Computed values

Crystal & Space group & System & Theory & Remark & Result \\
\hline
GaZnNb & P4/nmm, no. 129 & (100) facet, 3.7 Å film & r2SCAN meta-GGA & - & work function Φ 4.2 eV \\
CuMg$_{2}$Ca$_{2}$P$_{3}$ & P6$_{3}$/mmc, no. 194 & neutral magnesium antisite on the copper site (Mg$_{Cu}$), 48-atom cell & SCAN & - & calculated E$_{LUMO}$ − E$_{HOMO}$ 0.000 eV \\
VRbOBr$_{4}$ & C2, no. 5 & neutral interstitial oxygen (O$_{i}$), 28-atom cell & r²SCAN+D3(BJ) & - & maximum host-atom displacement 1.059 Å \\
TiCs$_{2}$F$_{4}$Cl$_{2}$ & C2/m, no. 12 & (010) facet, 13.7 Å film & mBEEF & doubtful: it includes the strain energy of another functional's geometry & surface energy γ 0.2 J/m^2 \\
Ta7Mo & - & (100) film, about 9 Å thick ({110} on the underlying cubic axes) & DFT (PBEsol) & - & density of states N(E) averaged over approximately E$_{F}$ ± 0.2 eV 1.105 states/eV per atom \\
SnZn$_{2}$Mg$_{3}$ & P4/mmm, no. 123 & (110) facet, 9.4 Å film & BEEF-vdW & doubtful: it includes the strain energy of another functional's geometry & surface energy γ 0.6 J/m^2 \\
Pd$_{8}$SbP$_{2}$ & C2/m, no. 12 & (100) facet, 3.5 Å film & HSEsol & doubtful: it includes the strain energy of another functional's geometry & surface energy γ 1.5 J/m^2 \\
γ′-AlNi$_{3}$ & Pm$\bar{3}$m, no. 221 & copper incorporated on the nickel sublattice (Cu$_{Ni}$), 1 in 24 & PBEsol+DMFT & - & max. long-lived d moment (PM state) 0.166 μ_B; max. instantaneous d moment 1.003 μ_B \\